{"compound": "alpha-GaLiO2 (11-20) surface", "system": "7.3 Å film", "method": "DFT (PBEsol)", "electron affinity [eV]": 3.4}
{"compound": "triclinic Ga2AlPAs2", "space_group": "P1", "method": "DFT (r2SCAN)", "remark": "doubtful", "CBM effective mass [mₑ]": 0.37}
{"compound": "monoclinic In2Sc5N7", "space_group": "C2/m", "system": "neutral In-on-N antisite defect (site 2 of 4), 28-atom cell, from the pure elements", "method": "PET-OMat-S+D3(BJ) (machine-learned potential)", "formation energy E_f [eV]": 9.8}
{"compound": "wurtzite AlN", "space_group": "P63mc", "system": "(10-10) surface, 10.8 Å film", "method": "DFT-LDA", "electron affinity [eV]": 3.0, "experiment": "AlN (P63mc): electron affinity = 1.9 eV"}
{"compound": "orthorhombic GeZrO4 (100) surface", "space_group": "Cmmm", "system": "13.2 Å film", "method": "DFT (r2SCAN)", "electron affinity [eV]": 6.6}
{"compound": "orthorhombic PdBa2O3 (100) surface", "space_group": "Immm", "system": "7.7 Å film", "method": "DFT (r2SCAN)", "remark": "doubtful: the gap is so narrow that the bands may be crossed or inverted", "theoretical E_g^dir [eV]": 0.630}
{"compound": "trigonal Zn2MgTe3 (11-20) surface", "space_group": "P3m1", "system": "4.4 Å film", "method": "vdW-DF-cx", "electron affinity [eV]": 2.7}
{"compound": "orthorhombic ordered W0.5Mo0.5Si2 (010) surface", "space_group": "Cmmm", "system": "11.8 Å film", "method": "DFT-LDA", "remark": "doubtful: it includes the strain energy of another functional's geometry", "surface energy per unit area [J/m^2]": 2.7}
{"compound": "CuNbO3", "space_group": "C2/m", "system": "(100) surface, 7.6 Å film", "method": "DFT (PBE)", "surface energy per unit area [J/m^2]": 0.3}
{"compound": "wolframite-type TaScO4 (001) surface", "system": "10.2 Å film", "method": "DFT-LDA", "remark": "doubtful: it includes the strain energy of another functional's geometry", "surface energy per unit area [J/m^2]": 1.6}
{"compound": "hexagonal-diamond Ge", "space_group": "P63/mmc", "system": "(0001) surface, 9.9 Å film, hydrogen-capped", "method": "DFT (r2SCAN)", "theoretical band gap [eV]": 0.5}
{"compound": "monoclinic BiSb3Se3Te3 (010) surface", "space_group": "Cm", "system": "4.2 Å film", "method": "DFT (PBE)", "ionisation energy [eV]": 5.0}
{"compound": "Sc2Te3", "space_group": "R-3m", "system": "sheet, 2 layers", "method": "LAK", "electron affinity [eV]": 4.7}
{"compound": "HAlO2", "system": "neutral O vacancy (4-fold site) in a sheet, 32-atom cell", "method": "r²SCAN+D4", "remark": "doubtful", "electron affinity [eV]": 0.7}
{"compound": "rhombohedral CrTiC2 (11-20) surface", "space_group": "R-3m", "system": "5.9 Å film", "method": "DFT (PBEsol)", "remark": "doubtful", "avg. NN distance r_NN [Å]": 1.946, "slab thickness between the outermost nuclei [Å]": 4.499, "minimum atomic pair distance r_min [Å]": 1.859}
{"compound": "Zr2CS MAX phase", "space_group": "P63/mmc", "system": "Zr-site Hf, 25% Hf", "method": "DFT (r2SCAN)", "unit cell dimension a [Å]": 3.413, "unit-cell parameter c [Å]": 12.15, "mean distance between the dopant and its 3 nearest neighbours [Å]": 2.283, "volume change per atom [%]": -1.196}
{"compound": "monoclinic ordered CdS0.25Se0.75", "space_group": "Cm", "system": "neutral Se-on-S antisite defect, 32-atom cell, from the pure elements", "method": "DFT (PBEsol)", "formation energy E_f [eV]": 0.1}
{"compound": "ZrTi2O", "space_group": "Cmmm", "system": "(100) surface, 11.7 Å film", "method": "DFT (PBE)", "surface energy per unit area [J/m^2]": 1.8}
{"compound": "Ga3AlO6", "space_group": "R3", "method": "DFT-LDA", "density [g cm⁻³]": 6.011, "avg. NN distance r_NN [Å]": 1.891, "unit cell dimension a [Å]": 4.904, "unit-cell parameter c [Å]": 13.21, "mean Ga–neighbor distance (6 nearest neighbors) [Å]": 1.986}
{"compound": "trigonal ZnCaO2", "space_group": "P3m1", "system": "Ca-site Y (site 1 of 3), 1 in 12", "method": "DFT (PBEsol)", "remark": "doubtful: the moment doesn't fit the electron count, so bands are partly filled on this k-mesh", "net spin magnetization integrated over the cell [Bohr magnetons]": 0.554, "largest single-site spin moment (m_max) [Bohr magnetons]": 0.015}
{"compound": "hexagonal WSeTe", "space_group": "P63mc", "system": "atomically thin sheet, 1 layer", "method": "HSE06@PBE", "theoretical E_g^dir [eV]": 2.016}
{"compound": "InAlN2", "space_group": "P3m1", "system": "(11-20) surface, 8.3 Å film", "method": "HSE06@PBE", "theoretical E_g^dir [eV]": 2.099, "experiment": "Al0.5In0.5N (alloy, wurtzite, P63mc): optical gap = 2.56 eV (film, sputtered on sapphire, degenerate n-type 10^20-10^21 cm-3, Burstein-Moss shifted)"}
{"compound": "In4AlAs5", "space_group": "I-4", "method": "PBE0", "theoretical band gap [eV]": 1.2}
{"compound": "hexagonal MoTaS4", "space_group": "P-6m2", "system": "neutral Mo vacancy, 24-atom cell, from the pure elements", "method": "DFT (r2SCAN)", "remark": "doubtful: it includes the strain energy of another functional's geometry", "formation energy E_f [eV]": 7.0}